WC run on SrEuAsI (space group R3m) finished: net spin moment = 1.75 μB per atom
HSE run on VCrI6, sheet finished: net spin moment = 0.62 μB per atom
LDA (VWN) run on TiMn2AuO4 (space group Pmmm) finished: net spin moment = 1.17 μB per atom
GGA-PBE run on Cu3Ti4YO12 (space group Im-3), ε_[111] = +1.6%, uniaxial finished: net spin moment = 0.10 μB per atom
GGA-PBEsol run on Cr2SeTe (space group Amm2) finished: net spin moment = 0.00 μB per atom
RPBE run on CoNiIn2 (space group P4/mmm) finished: net spin moment = 0.21 μB per atom
GGA-PBEsol run on MnCo4Ni3 (space group P-4m2), +1.5% biaxial strain in the (100) plane finished: net spin moment = 1.42 μB per atom
PBEsol+U run on Fe2BaP2Br2 (space group C2/m) finished: net spin moment = 0.71 μB per atom
GGA-PBEsol run on NiCo2Li3O6 (space group C2/m), (001) in-plane biaxial strain of -1.6% finished: net spin moment = 0.08 μB per atom
SCAN run on PdCo2 (space group P-3m1) finished: net spin moment = 1.35 μB per atom
PBE+U run on EuIr6Ge4 (space group P-6m2) finished: net spin moment = 0.63 μB per atom
PBE+U run on Ba4Co6SeO16 (space group Fmm2) finished: net spin moment = 0.00 μB per atom